Zr [Fm-3m]
functional: GGA-PBE
electronic DOS in a window of about ±0.2 eV centered on the Fermi energy: 1.503 states/eV per atom
⟨v_F⟩: 4.821 10⁵ m/s
intraband plasma frequency ω_p (isotropic average): 6.578 eV
product of resistivity and electron mean free path, averaged over directions: 5.887 10⁻¹⁶ Ω m²